- In2GaAsP2 [Cc], (010) surface, 18.5 Å film: DFT (LDA) ionization potential 5.28 eV
- ordered AlTe0.5Se0.5 [R3m, #160], atomically thin sheet, N = 4 layers: DFT (LDA) (remark: doubtful) ionization potential 4.93 eV
- PtS2, atomically thin sheet: optB88-vdW ionization potential 6.59 eV
- B1 PbSe, (001) face, 12.2 Å thick: DFT-PBEsol ionization potential 4.43 eV